Formula  Symmetry  Functional  Average volume per atom [Å^3/atom]
cubic Cd1 Cu4 Zr1  #216  PET-OMat-S (machine-learned potential)  14.6
RbCdP  P4/nmm  r2SCAN  27.7
orthorhombic Ag2 Rb2 Se4 Ti1  #21  MACE-MPA-0 (machine-learned potential)  30.6
MnAu4  I4/m  HSE06  17.3